compound & system & method & remark & energy of reaction for ligand uptake [eV] \\
\hline
NiCl2(10-14) & reaction Ni(OH)* + Cl* + H2O(g) → Ni(OH)2* + HCl(g) at a top Ni atom (originally bonded to 5 Cl), 1.44 nm² cell & rev-vdW-DF2//r2SCAN+rVV10 & not checked against measurements & 0.50 \\